First-principles data

orthorhombic BaFeF4 [Cmc2_1] by r2SCAN+U => shear modulus 24 GPa, Young's modulus 64 GPa
tetragonal ordered ZnTe0.25Se0.75 [I-42m] by r2SCAN => shear modulus 29 GPa, Young's modulus 74 GPa
orthorhombic Cd4OS3 (010) surface [Pmn2_1] by r2SCAN+rVV10 => surface energy 0.60 J/m²
LiTl2GaF6 [Fm-3m], (110) surface by r2SCAN => surface energy 0.29 J/m²
rhombohedral Zr3Ta2C5 [R-3m] by PBEsol+DMFT at 600 K with a fixed double counting => magnetic ions' share of the states at the poorer edge of the gap by DMFT, taken as 0 if there is no gap or a wide band sets it 0.00 %
orthorhombic RaBrCl (011) surface [Pnma] by r2SCAN+rVV10 => surface energy 0.33 J/m²
Mn5GeB2 [I4/mcm] by PBEsol+DMFT at 600 K with a fixed double counting => magnetic ions' share of the states at the poorer edge of the gap by DMFT, taken as 0 if there is no gap or a wide band sets it 0.00 %
monoclinic KY(CO3)2 [C2/c] by r2SCAN => shear modulus 27 GPa, Young's modulus 70 GPa